Calculated properties

Task: estimate the rev-vdW-DF2 result for the Si-on-N defect at an inner N position in a single layer of WSi₂N₄ in vacuum.
Answer: lowest-energy charge state for a mid-gap Fermi level -1 e

Q: What does rev-vdW-DF2 give for a vacancy of W in free-standing monolayer 2H-WS2?
A: The lowest-energy charge state for a mid-gap Fermi level is 0.00 e.